First-principles data

a Ge dangling bond (backed by two Si and one Ge) with added F near the interface of SiO2 on relaxed Si0.25Ge0.75(001), 1.4 Å into the Si0.25Ge0.75 from interface 1 by r2SCAN (remark: one site in one model; the site was built around H, so may be tight; a lower structure may be missing; not checked against measurements) → binding energy (positive if bound) relative to interstitial F 8.6 Å into the Si0.25Ge0.75 (Fermi level at the VBM of Si0.25Ge0.75) 2.01 eV, binding energy (positive if bound) relative to interstitial F 8.6 Å into the Si0.25Ge0.75 (Fermi level at mid-gap of Si0.25Ge0.75) 1.77 eV, binding energy (positive if bound) relative to interstitial F 8.6 Å into the Si0.25Ge0.75 (Fermi level at the CBM of Si0.25Ge0.75) 1.35 eV